Computed values

one-shot HSE06 on r2SCAN+rVV10 orbitals and geometries run on unsupported 6-cation-layer slab model of the brookite TiO₂ (010) surface, reference cell for hkl: 9.2 × 5.4 × 5.1 Å, adsorbate loading per face: 2 HF per 47 Å² (remark: not checked against measurements; sensitive to the arrangement of H; the k-mesh can miss a band edge) finished: ionization potential (IP) at the face with the higher vacuum level = 9.07 eV, IP (surface with the lower vacuum level) = 8.69 eV
HSE06 on r2SCAN+rVV10 geometries run on free-standing Hf₀.₅Zr₀.₅O₂ slab (parent phase: tetragonal P42/nmc, orientation: (112), cation layers: 8), indexed using lattice parameters 3.6, 3.6 and 5.2 Å, Hf planes alternating with Zr planes, 1 O-to-NH exchange(s) per 37 Å² on each of the two surfaces (remark: not checked against measurements; it may have no barrier to the lower form; sensitive to the arrangement of H; only metastable; the k-mesh can miss a band edge) finished: mean ionization potential (IP) of the top and bottom surfaces = 6.56 eV, average electron affinity (EA) of the top and bottom surfaces = 1.36 eV, theoretical band gap (counting any surface states) = 5.2 eV